Task: estimate the r2SCAN+U result for CrHoO$_6$Te in P-31c, no. 163.
Answer: electric field gradient (EFG) V$_{zz}$ at oxygen nuclei 9.74 ×10²¹ V/m², oxygen electric field gradient (EFG) asymmetry parameter 0.73, magnitude of the O quadrupole coupling constant 6.03 MHz and highest-frequency O NQR line 1.67 MHz

Q: What does HSE06 give for ClH$_4$Tl in C2/m, no. 12?
A: The theoretical bandgap energy is 3.79 eV.

Q: What does r²SCAN give for Ba$_8$IrPt$_2$ in C2/m, no. 12?
A: The average atomic basin volume of barium from Bader analysis is 46.3 Å3, the average atomic basin volume of iridium from Bader analysis is 47.6 Å3 and the average atomic basin volume of platinum from Bader analysis is 45.6 Å3.

Task: estimate the r2SCAN+U result for FeO$_6$Ru$_2$ in P4$_2$/mnm, no. 136.
Answer: Ru–O nearest-neighbor distance 1.93 Å and Fe–O nearest-neighbor distance 2.00 Å